Calculated properties

At the PET-OMat-S (machine-learned potential) level, a W<sub>6</sub>Mo(110) slab [C2/m, no. 12] (13.0 Å film) shows a surface energy of 3.39 J/m2.

According to optB86b-vdW, the (110) surface of thortveitite-type In2Ge2O7 [C2/m] (5.3 Å film) (remark: doubtful: it includes the strain energy of another functional's geometry) has a surface energy of 1.11 J/m2.